{"compound": "Al2O3 on Ga-terminated GaAs(001)", "system": "Ga dangling bond (backed by two As and one O) with Mg in place of the Ga (charge 0; at the interface; nearest its centre are Mg at 0.0 Å, O at 2.0 Å and O at 2.0 Å) in a stack", "method": "PBEsol on HSE06 geometries", "remark": "atoms' shifts narrowly missed their lab check; one small model of the interface; includes a wider rearrangement of the stack; atoms move off their sites; the defect has rebonded away from its first site", "defect-induced initial-state Al 2p CLS of a single atom at 3.3 Å from the centre of the defect [eV]": 0.46, "defect-induced initial-state As 3d CLS of a single atom at 3.5 Å from the centre of the defect [eV]": -0.38, "defect-induced initial-state Al 2p CLS of a single atom at 3.5 Å from the centre of the defect [eV]": 0.33, "defect-induced initial-state Ga 2p CLS of a single atom at 3.6 Å from the centre of the defect [eV]": -0.30, "defect-induced initial-state O 1s CLS of a single atom at 3.7 Å from the centre of the defect [eV]": 0.24, "defect-induced initial-state Ga 2p CLS of a single atom at 3.8 Å from the centre of the defect [eV]": -0.06}
{"compound": "amorphous Al2O3 on amorphous InGaZn4O7", "system": "interstitial O (charge 0; 1.4 Å into the amorphous Al2O3 from the interface; nearest its centre are O at 0.0 Å, Al at 1.7 Å and Al at 1.8 Å) in a stack", "method": "PBEsol on HSE06 geometries", "remark": "atoms' shifts narrowly missed their lab check; one small model of the interface; includes a wider rearrangement of the stack; atoms move off their sites", "defect-induced initial-state Al 2p CLS of a single atom at 1.7 Å from the centre of the defect [eV]": 0.09, "defect-induced initial-state Al 2p CLS of a single atom at 1.8 Å from the centre of the defect [eV]": 0.41, "defect-induced initial-state In 3d CLS of a single atom at 2.3 Å from the centre of the defect [eV]": -0.02, "defect-induced initial-state Al 2p CLS of a single atom at 2.6 Å from the centre of the defect [eV]": -0.02, "defect-induced initial-state O 1s CLS of a single atom at 2.6 Å from the centre of the defect [eV]": 0.21, "initial-state O 1s shift from the defect for the 3rd highest-valued of 3 atom sorts at 2.7 Å from the defect's centre, averaged over 2 atoms [eV]": -0.04}
{"compound": "all-amorphous ZrO2-on-Al2O3 stack", "system": "O vacancy (charge 0; 4.2 Å into the amorphous Al2O3 from the interface; nearest its centre are Al at 1.5 Å, Al at 1.8 Å and Al at 1.9 Å) in a stack", "method": "PBEsol on HSE06 geometries", "remark": "atoms' shifts narrowly missed their lab check; one small model of the interface", "defect-induced initial-state Al 2p CLS of a single atom at 1.5 Å from the centre of the defect [eV]": -0.10, "defect-induced initial-state Al 2p CLS of a single atom at 1.8 Å from the centre of the defect [eV]": 0.07, "defect-induced initial-state Al 2p CLS of a single atom at 1.9 Å from the centre of the defect [eV]": 0.19, "defect-induced initial-state O 1s CLS of a single atom at 2.3 Å from the centre of the defect [eV]": 0.26, "defect-induced initial-state O 1s CLS of a single atom at 2.5 Å from the centre of the defect [eV]": 0.13, "defect-induced initial-state O 1s CLS of a single atom at 2.6 Å from the centre of the defect [eV]": 0.17}
{"compound": "amorphous Al2O3 between TaN(001) electrodes with 4.8 more O per nm²", "system": "Si on Al's site (2.9 Å into the amorphous Al2O3 from the electrode's outer plane; nearest its centre are Si at 0.0 Å, O at 1.6 Å and O at 1.6 Å) in a stack", "method": "PBEsol on r²SCAN geometries", "remark": "atoms' shifts narrowly missed their lab check; one small model of the interface; the stack has a lower, rebuilt form", "mean initial-state Al 2p core-level shift (CLS) in binding energy due to the defect for 2 atoms at 3.1 Å from its centre (higher in value of 2 inequivalent sets there) [eV]": 0.27, "defect-induced initial-state Al 2p CLS of a single atom at 3.2 Å from the centre of the defect [eV]": 0.15, "initial-state O 1s core-level shift (CLS) in binding energy due to the defect for a single atom at 3.2 Å from its centre (lower in value of 2 inequivalent sites there) [eV]": 0.02, "defect-induced initial-state O 1s binding-energy shift for one atom 3.2 Å from the defect center (higher-valued of 2 site types at that distance) [eV]": 0.17, "defect-induced initial-state O 1s CLS of a single atom at 3.3 Å from the centre of the defect [eV]": 0.01, "defect-induced initial-state O 1s CLS of a single atom at 3.4 Å from the centre of the defect [eV]": 0.04}
{"compound": "amorphous-Al2O3/β-Ga2O3(-201) stack", "system": "O vacancy (charge 0; 4.4 Å into the amorphous Al2O3 from the interface; nearest its centre are Al at 1.7 Å, Al at 1.9 Å and Al at 1.9 Å) in a stack", "method": "PBEsol on HSE06 geometries", "remark": "atoms' shifts narrowly missed their lab check; one small model of the interface; the glass has partly ordered", "defect-induced initial-state Al 2p CLS of a single atom at 1.7 Å from the centre of the defect [eV]": 0.26, "initial-state Al 2p core-level shift (CLS) in binding energy due to the defect for a single atom at 1.9 Å from its centre (lower in value of 2 inequivalent sites there) [eV]": 0.20, "defect-induced initial-state Al 2p binding-energy shift for one atom 1.9 Å from the defect center (higher-valued of 2 site types at that distance) [eV]": 0.27, "initial-state O 1s core-level shift (CLS) in binding energy due to the defect for a single atom at 2.4 Å from its centre (lower in value of 2 inequivalent sites there) [eV]": 0.26, "defect-induced initial-state O 1s binding-energy shift for one atom 2.4 Å from the defect center (higher-valued of 2 site types at that distance) [eV]": 0.37, "mean defect-induced chemical shift of the oxygen 1s binding energy (initial state, 2 atoms at 2.6 Å from the defect centre) [eV]": 0.20}
{"compound": "all-amorphous Al2O3-on-InGa3Zn2O8 stack", "system": "interstitial O (charge -2; 2.8 Å into the amorphous Al2O3 from the interface; nearest its centre are O at 0.0 Å, Al at 1.8 Å and Al at 1.9 Å) in a stack", "method": "PBEsol on HSE06 geometries", "remark": "atoms' shifts narrowly missed their lab check; one small model of the interface; includes a wider rearrangement of the stack", "defect-induced initial-state Al 2p CLS of a single atom at 1.8 Å from the centre of the defect [eV]": -1.38, "initial-state Al 2p core-level shift (CLS) in binding energy due to the defect for a single atom at 1.9 Å from its centre (lower in value of 2 inequivalent sites there) [eV]": -1.17, "defect-induced initial-state Al 2p binding-energy shift for one atom 1.9 Å from the defect center (higher-valued of 2 site types at that distance) [eV]": -1.07, "defect-induced initial-state O 1s CLS of a single atom at 2.4 Å from the centre of the defect [eV]": -1.68, "mean defect-induced chemical shift of the oxygen 1s binding energy (initial state, 2 atoms, lower-valued of 2 environments at 2.5 Å from the defect centre) [eV]": -1.48, "defect-induced initial-state O 1s binding-energy shift for one atom 2.5 Å from the defect center (higher-valued of 2 site types at that distance) [eV]": -1.10}
{"compound": "Al2O3 on In0.5Ga0.5As(001) (cation-term.)", "system": "O vacancy (charge 0; 1.7 Å into the amorphous Al2O3 from the interface; nearest its centre are O at 1.6 Å, Al at 1.7 Å and Al at 1.9 Å) in a stack", "method": "PBEsol on HSE06 geometries", "remark": "atoms' shifts narrowly missed their lab check; one small model of the interface; the alloy is an ordered stand-in; includes a wider rearrangement of the stack; its carriers may lie in a trap of the stack's own", "defect-induced initial-state Al 2p CLS of a single atom at 2.4 Å from the centre of the defect [eV]": 0.22, "defect-induced initial-state O 1s CLS of a single atom at 2.5 Å from the centre of the defect [eV]": 0.47, "initial-state O 1s core-level shift (CLS) in binding energy due to the defect for a single atom at 2.8 Å from its centre (lower in value of 2 inequivalent sites there) [eV]": 0.53, "defect-induced initial-state O 1s binding-energy shift for one atom 2.8 Å from the defect center (higher-valued of 2 site types at that distance) [eV]": 0.77, "defect-induced initial-state Ga 2p CLS of a single atom at 2.8 Å from the centre of the defect [eV]": -0.39, "defect-induced initial-state Al 2p CLS of a single atom at 3.2 Å from the centre of the defect [eV]": 1.16}
{"compound": "amorphous Al2O3 on amorphous InGaZnO4", "system": "In on Al's site (charge 0; 5.1 Å into the amorphous Al2O3 from the interface; nearest its centre are In at 0.0 Å, O at 2.0 Å and O at 2.0 Å) in a stack", "method": "PBEsol on HSE06 geometries", "remark": "atoms' shifts narrowly missed their lab check; one small model of the interface", "defect-induced initial-state Al 2p CLS of a single atom at 2.9 Å from the centre of the defect [eV]": 0.09, "defect-induced initial-state Al 2p CLS of a single atom at 3.0 Å from the centre of the defect [eV]": 0.40, "defect-induced initial-state O 1s CLS of a single atom at 3.1 Å from the centre of the defect [eV]": 0.40, "defect-induced initial-state Al 2p CLS of a single atom at 3.2 Å from the centre of the defect [eV]": 0.01, "defect-induced initial-state Al 2p CLS of a single atom at 3.3 Å from the centre of the defect [eV]": 0.05, "defect-induced initial-state Al 2p CLS of a single atom at 3.4 Å from the centre of the defect [eV]": 0.15}
{"compound": "all-amorphous Al2O3-on-In3GaZn2O8 stack", "system": "O vacancy with added 2 F (charge 0; 0.7 Å into the amorphous In3GaZn2O8 from the interface; nearest its centre are F at 1.2 Å, F at 1.2 Å and Al at 1.5 Å) in a stack", "method": "PBEsol on HSE06 geometries", "remark": "atoms' shifts narrowly missed their lab check; one small model of the interface", "defect-induced initial-state Al 2p CLS of a single atom at 1.5 Å from the centre of the defect [eV]": 0.26, "defect-induced initial-state O 1s CLS of a single atom at 2.4 Å from the centre of the defect [eV]": 0.69, "defect-induced initial-state Ga 2p CLS of a single atom at 2.4 Å from the centre of the defect [eV]": 0.23, "defect-induced initial-state In 3d CLS of a single atom at 2.6 Å from the centre of the defect [eV]": 0.11, "defect-induced initial-state O 1s CLS of a single atom at 2.7 Å from the centre of the defect [eV]": -0.32, "mean defect-induced chemical shift of the oxygen 1s binding energy (initial state, 2 atoms, lower-valued of 2 environments at 2.9 Å from the defect centre) [eV]": -0.57}